Calculated properties

formula	symmetry	theory	bulk modulus [GPa]
Rb3TaO4	Pnma	r2SCAN	28
Al<sub>2</sub>GeO<sub>5</sub>	Pnma	r2SCAN	162
Ta2O5	I4/mmm	r2SCAN+rVV10	86
Lu2Tc3Ge	P63/mmc	r2SCAN	165
MgZn<sub>2</sub>Cl<sub>6</sub>	C2/c	r2SCAN+rVV10	27
LiPt<sub>2</sub>Al<sub>4</sub>	R-3m	r2SCAN	139
Fe<sub>6</sub>Sn<sub>2</sub>B	P-62m	r2SCAN	130
SrCaBiTaO<sub>6</sub>	R3	r2SCAN	87
RbPaAs2	R-3m	r2SCAN	42
spinel MnIn<sub>2</sub>O<sub>4</sub>	-	r2SCAN+U	149
Y<sub>4</sub>MgGeSi<sub>2</sub>	I4/mcm	r2SCAN	75
Co<sub>10</sub>GaB<sub>3</sub>	Fm-3m	r2SCAN	228
Ca2PdAu	Fm-3m	r2SCAN	57
Th<sub>2</sub>Si<sub>3</sub>S	Cmcm	LDA	115
CoNi<sub>2</sub>Ir<sub>5</sub>	P-4m2	r2SCAN	301
Pr<sub>5</sub>InAs<sub>4</sub>	Cmcm	r2SCAN+rVV10	70
Ni<sub>2</sub>IrPt<sub>2</sub>	R-3m	r2SCAN	246
LuBi<sub>3</sub>O<sub>6</sub>	P-1	r2SCAN+U	33
Mg<sub>3</sub>SiTe	R-3m	r2SCAN+rVV10	30
PrSiC<sub>6</sub>	P6/mmm	r2SCAN+rVV10	138
PbHg<sub>3</sub>In<sub>2</sub>Te<sub>8</sub>	P-4	r2SCAN+rVV10	30
Na<sub>8</sub>SnO<sub>6</sub>	R-3	r2SCAN	73
KBa<sub>4</sub>Sr<sub>3</sub>Bi<sub>3</sub>Te<sub>3</sub>	R3	r2SCAN+rVV10	29
Sr3LaO4	P4/mmm	r2SCAN+rVV10	107